DFT results

crystal & space group & functional & result \\
\hline
C$_{7}$H$_{11}$LaN$_{10}$O$_{6}$ & I2$_{1}$2$_{1}$2$_{1}$, #24 & r2SCAN+rVV10 & dE_g/dP -42.4 meV/GPa; calculated V(dE_g/dV) 0.75 eV; calculated a$_{V}$ (lowest direct gap) 0.51 eV; bulk modulus 17.7 GPa \\
lapieite (CuNiSbS$_{3}$) & - & r²SCAN & dE_g/dP -20.8 meV/GPa; calculated V(dE_g/dV) 1.13 eV; calculated a$_{V}$ (lowest direct gap) 1.13 eV; bulk modulus 54.1 GPa \\
CsVF$_{5}$ & C2/c, #15 & r2SCAN+U & dE_g/dP -38.9 meV/GPa; calculated V(dE_g/dV) 0.79 eV; calculated a$_{V}$ (lowest direct gap) 0.86 eV; logarithmic volume derivative of the magnetic moment 0.02; bulk modulus 20.2 GPa \\
CsAuF4 & Immm & r²SCAN & dE_g/dP -118 meV/GPa; calculated V(dE_g/dV) 2.37 eV; calculated a$_{V}$ (lowest direct gap) 1.88 eV; bulk modulus 20.1 GPa \\
Ag$_{3}$CoF$_{6}$ & Immm, #71 & r2SCAN+U & dE_g/dP -82.2 meV/GPa; calculated V(dE_g/dV) 4.53 eV; calculated a$_{V}$ (lowest direct gap) 3.01 eV; bulk modulus 55.1 GPa \\
NaFeCl$_{4}$ & P2$_{1}$2$_{1}$2$_{1}$, #19 & r2SCAN+U+rVV10 & dE_g/dP -48.1 meV/GPa; calculated V(dE_g/dV) 0.78 eV; logarithmic volume derivative of the magnetic moment 0.03; bulk modulus 16.3 GPa \\
Ba$_{2}$LuInSe$_{5}$ & Cmc2$_{1}$, #36 & r2SCAN+rVV10 & dE_g/dP -18.0 meV/GPa; calculated V(dE_g/dV) 0.73 eV; calculated a$_{V}$ (lowest direct gap) 0.73 eV; bulk modulus 40.4 GPa \\
Ca$_{3}$BiAs & Pmmn, #59 & r2SCAN+rVV10 & dE_g/dP -29.3 meV/GPa; calculated V(dE_g/dV) 1.19 eV; calculated a$_{V}$ (lowest direct gap) 1.19 eV; bulk modulus 40.7 GPa \\